First-principles data

tetragonal Ga2GeTe (I-42d)
functional: PBEsol
elastic constant C33: 81.34 GPa
elastic constant C44: 38.12 GPa
isotropic Poisson ratio (VRH): 0.255
polycrystalline longitudinal elastic wave velocity vl: 4.135 km/s
vt (polycrystal): 2.372 km/s
ΘD (elastic): 263.9 K

trigonal CoNiCuGa2 (P3m1)
functional: PET-OMat-S (machine-learned potential)
mean atomic volume: 13.5 Å3/atom

tetragonal Hf2Ti2O (P4/mmm), +2% strain along the [110] axis, no transverse cell relaxation
functional: rSCAN
electronic density of states near the Fermi level (within about 0.2 eV): 0.709 states/eV per atom
energy relative to the unstrained structure: 4.656 meV per atom
uniaxial stress (+ tensile, − compressive): 5.071 GPa

hexagonal CuAlBi (P6_3mc)
functional: WC
calculated E_gap: 0.00 eV

rhombohedral SrLa2ZrO6 (R-3)
functional: r2SCAN+rVV10
average electron effective mass: 0.60 mₑ

Ag2SnTe3 (Cmc21)
functional: HSE06
calculated E_gap: 0.62 eV
measured: Ag2SnTe3 (phase not stated): band gap 0.08 eV (electrical)

monoclinic CuBrCl (P2_1/m), keeping the AgBrCl lattice
functional: HSE03
maximum spin magnetic moment on a single atom: 0.584 μ_B

rhombohedral CdHg2S2Se (R3m)
functional: BEEF-vdW
mean atomic volume: 28.8 Å3/atom